EAM (force field) predicts that CoAgCu2 [#166] has a G_Hill of 33.95 GPa, a Hill Young's modulus E_H of 93.32 GPa, an elastic stiffness constant C11 of 177.5 GPa, an elastic stiffness constant C12 of 97.50 GPa, an elastic stiffness constant C13 of 85.77 GPa and an elastic stiffness constant C33 of 226.1 GPa.

PET-OMat-S (machine-learned potential) gives TaW2Mo [#216] (remark: without LO-TO splitting) a highest optical phonon frequency at Γ of 221 cm⁻¹.

PBE gives B3 ZnO a theoretical smallest valence-to-conduction band gap at the same k-point of 0.618 eV. Experimentally, it has a band gap of 3.27 eV (zinc blende).

PBE gives breithauptite (NiSb) [P63/mmc] (-1.5% biaxial strain in the (0001) plane) a DOS within ~0.2 eV of E_F of 0.518 states/eV per atom, a mean magnitude of the group velocity on the Fermi surface of 6.664 10⁵ m/s, an elastic strain energy of 4.798 meV per atom and a mean in-plane stress (negative in compression) of -3.166 GPa.

HSE06@PBE gives CO2 [#180] a theoretical E_g of 8.6 eV.

revPBE predicts that PdSe2 [P63/mmc] (at 3 GPa) has a DOS within ~0.2 eV of E_F of 0.562 states/eV per atom.

HSE03 predicts that Mg6S3Se2Te [#156] has a theoretical E_g of 2.0 eV.

PBEsol gives SnGe2SiO8 [#35] (remark: without LO-TO splitting) a highest optical phonon frequency at Γ of 833 cm⁻¹.

PBEsol predicts that Cs2CdZnO3 [Pc] (+1% biaxial strain in the (100) plane) has a m_e* of 0.19 m₀.

PET-OMAD-S (machine-learned potential) predicts that InAl2 [#164] has a mean atomic volume of 20 Å3/atom.

r²SCAN predicts that Sn4ZnSe5 [#139] (pressure: 2 GPa) has a cell parameter a of 4.177 angstrom, a c lattice constant of 29.09 angstrom, a mass per unit volume of 6.118 g/cc, a ⟨d_NN⟩ of 2.684 angstrom, a shortest Se nearest-neighbour distance of 2.490 angstrom and a longest Se–neighbour distance in the first coordination sphere of 3.196 angstrom.

r²SCAN gives Sr2ZrSnO6 [I4/m] (on the lattice of Ba2ZrSnO6) a m_e* of 0.49 m₀.

r²SCAN predicts that Li2CdSnS4 [#121] has a m_e* of 0.27 m₀.

LDA predicts that TiS2 [#164] has a lowest zone-center optical phonon frequency (negative if imaginary) of 197.3 cm⁻¹.

BLYP predicts that GeSiC2 [#160] (with the lattice vectors of SnSiC2) (remark: without LO-TO splitting) has a highest optical phonon frequency at Γ of 616 cm⁻¹.

SevenNet-l3i5 (machine-learned potential) predicts that MnVAsSb [#156] has an incompressibility of 85 GPa.

revTPSS gives PdNi [R-3m] (-0.75% biaxial strain in the (0001) plane) a theoretical E_g of 0.0 eV.

r²SCAN gives Pd5TlAs [#123] (+2% strain along [100], no Poisson relaxation) a DOS within ~0.2 eV of E_F of 0.165 states/eV per atom, an elastic strain energy of 3.983 meV per atom and a uniaxial stress σ (positive in tension) of 3.823 GPa.

PBE gives Zn4GeSiO8 [#82] a cell parameter a of 7.169 angstrom, a c lattice constant of 6.626 angstrom, a mass per unit volume of 4.780 g/cc, a ⟨d_NN⟩ of 1.792 angstrom, a shortest Ge nearest-neighbour distance of 1.778 angstrom and a longest Ge–neighbour distance in the first coordination sphere of 1.778 angstrom.

PBE gives MnI2 [#12] (under uniaxial strain of -1.6% in the [010] direction) a net magnetization of 0.0 μB/atom.

optB88-vdW predicts that Mo5Si3 [I4/mcm] (on the lattice of Ta5Si3) has a DOS within ~0.4 eV of E_F of 1.027 states/eV per atom.

PBEsol predicts that NbZrTi2O8 [#25] has a ΔH_f of -3.0 eV/atom.

PET-OMAD-S (machine-learned potential) predicts that NbTi2W3N6 [#156] has a lowest zone-center optical phonon frequency (negative if imaginary) of 70.91 cm⁻¹.

PBE predicts that BaSrZr2O6 [#25] ((001) plane strained biaxially by -0.75%) has a theoretical smallest valence-to-conduction band gap at the same k-point of 3.620 eV.